First-principles data

- Sr-La-Cu compound SrLa2Cu6 in P6/mmm: rMS-RPBEl (remark: doubtful: it includes the strain energy of another functional's geometry) formation enthalpy -0.12 eV atom⁻¹
- Fe3As in P63/mmc, (0001) surface, 4.2 Å film: r²SCAN magnetization M 2.22 μ_B/atom
- Al3 As1 B1 P3 in Pmm2, carbon atom occupying an arsenic lattice site (C_As), substituted fraction x = 1/4: HSE calculated width of the largest electronic gap close to EF 1.341 eV, calculated HOMO-LUMO energy gap ΔEHL 0.000 eV
- Cs2WO2F4 in C2/m, (010) surface, 9.2 Å film: HSE calculated minimum direct energy gap 4.082 eV
- ZrCu2Ga in P63/mmc, (10-10) surface, 10.8 Å film: r²SCAN electronic density of states near the Fermi level (within about 0.2 eV) 0.433 states/eV per atom
- Al2 As1 B1 P2 in I-4m2: r2SCAN+D4+SOC harmonic mean of the directional hole effective masses 0.301 mₑ
- Sc6Bi2SbSe3 in C2/m: PET-MAD-S 1.6 (machine-learned potential) formation enthalpy -1.36 eV atom⁻¹
- Mo-Cr compound Mo4Cr3 in P6/mmm, neutral vacant molybdenum site (Va_Mo) (14-fold site), simulation box of 28 atoms: r²SCAN avg. 1NN radial relaxation around the defect (+ outward, − inward) -0.047 angstrom, maximum atomic displacement in the host lattice 0.331 angstrom